{"formula": "rhenium (Re)", "sg": "P63/mmc", "case": "free-standing wire, 0.64 nm across and running along [2-1-10],, 6 atoms/cell, 300 K, I ∥ wire axis", "xc": "PBEsol on rescaled r2SCAN geometries", "remark": "not checked against measurements", "ballistic conductance [G₀]": 6.13, "ballistic conductance per cross-sectional area [×10¹⁵ S/m²]": 1.49, "ratio to the bulk's ballistic conductance per area": 1.29, "ratio to the bulk's conductivity (at the same constant relaxation time)": 1.10}
{"formula": "beta-silicon nitride", "sg": "P63/m", "case": "germanium substitutional on silicon paired with a germanium substitutional on silicon (GeSi–GeSi), net magnetization 0 μB (q = 0), 1 μB (q = -1)", "xc": "HISS", "remark": "one charge is never the lowest (negative U); the pair isn't bound at some charges; such values missed their lab check", "vertical photoionization energy (electron release from charge -1) [eV]": 2.19, "vertical emission energy if radiative (hole capture at charge -1) [eV]": 4.43}